Task: estimate the TASK result for Pd4NiPt5 (P4/mmm).
Answer: electronic density of states near the Fermi level (within about 0.2 eV) 1.135 states/eV per atom, degree of spin polarisation around E_F -42.85 % and maximum site-projected spin moment 1.057 μ_B

Q: What does AM05 give for CaLaGeSn (Amm2)?
A: The electronic density of states near the Fermi level (within about 0.2 eV) is 0.674 states/eV per atom and the avg. Fermi velocity v_F is 3.119 10⁵ m/s.

Task: estimate the HSE06 result for GeSnC (Ima2).
Answer: electronic density of states near the Fermi level (within about 0.2 eV) 0.383 states/eV per atom

Task: estimate the N12 result for Cd4PbS5 (I4/mmm).
Answer: electronic density of states near the Fermi level (within about 0.2 eV) 0.066 states/eV per atom